Computed values

We ran DFT-PBEsol on hexagonal close-packed Ti ((0001) in-plane biaxial strain of +1.6%) and found that its basal-plane resistivity scaling figure of merit (ρ_0λ) is 11.80 10⁻¹⁶ Ω m², its c-axis resistivity scaling figure of merit (ρ_0λ) is 10.70 10⁻¹⁶ Ω m², its energy difference ΔE with respect to the unstrained lattice is 4.850 meV atom⁻¹ and its half-trace of the in-plane stress tensor (compression negative) is 3.103 GPa.

We ran DFT (r2SCAN) on alpha-Hf and found that its basal-plane resistivity scaling figure of merit (ρ_0λ) is 15.16 10⁻¹⁶ Ω m² and its c-axis resistivity scaling figure of merit (ρ_0λ) is 12.25 10⁻¹⁶ Ω m².

When AlB2-type ScB₂ (P6/mmm) is calculated with DFT (r2SCAN), the basal-plane resistivity scaling figure of merit (ρ_0λ) is 9.932 10⁻¹⁶ Ω m² and the c-axis resistivity scaling figure of merit (ρ_0λ) is 12.08 10⁻¹⁶ Ω m².

When epsilon-TiH₂ (I4/mmm) (at 7.5 GPa) is calculated with LDA (VWN), the basal-plane resistivity scaling figure of merit (ρ_0λ) is 15.73 10⁻¹⁶ Ω m² and the c-axis resistivity scaling figure of merit (ρ_0λ) is 13.48 10⁻¹⁶ Ω m².